Li2Tl3AgIn6Se12 (I-4) by HSE06 -> calculated E_g^SOC 0.99 eV
Ca15OsO16 (Cmcm) by HSE06 -> calculated E_g^SOC 2.92 eV
Bi2O48Sn17Ti5 (C2) by r2SCANh -> calculated E_g^SOC 1.74 eV, energy relative to competing phases 48 meV/atom
O47Sb32Te (P1) by r2SCANh -> calculated E_g^SOC 2.92 eV, volumetric mass density 5.42 g/cm3, energy relative to competing phases 29 meV/atom